First-principles data

Crystal, System, Method, Result
gaseous Zr(SiH3)4⁺, "doublet, rearranged, cation of: tetrakis(silyl)zirconium", ωB97X-D3(BJ), zero-point vibrational energy (ZPVE) 2.804 eV
gaseous Fe(C2H4)(CO)4⁺, "doublet, cation of: tetracarbonyl(ethylene)iron", ωB97X-D3(BJ), zero-point vibrational energy (ZPVE) 2.409 eV
gaseous HfCl4(thf), name: tetrachloro(tetrahydrofuran)hafnium, ωB97X-D3(BJ), zero-point vibrational energy (ZPVE) 3.408 eV
gaseous HfClBr3⁻, "doublet, anion of: tribromochlorohafnium", ωB97X-D3(BJ), zero-point vibrational energy (ZPVE) 0.082 eV; lowest harmonic vibrational frequency 41 1/cm; maximum harmonic wavenumber ν̃_max 326 1/cm
gaseous TeH(vinyl)⁺, "doublet, cation of: hydrido(vinyl)tellurium", ωB97X-D3(BJ), zero-point vibrational energy (ZPVE) 1.334 eV; lowest harmonic vibrational frequency 250 1/cm; maximum harmonic wavenumber ν̃_max 3260 1/cm
gaseous nBuOH⁺, "doublet, rearranged, cation of: 1-butanol", ωB97X-D3(BJ), zero-point vibrational energy (ZPVE) 3.695 eV
gaseous n-Si4H10, name: tetrasilane, ωB97X-D3(BJ), zero-point vibrational energy (ZPVE) 2.308 eV
gaseous OsCl3⁺, "triplet, cation of: osmium trichloride", ωB97X-D3(BJ), zero-point vibrational energy (ZPVE) 0.114 eV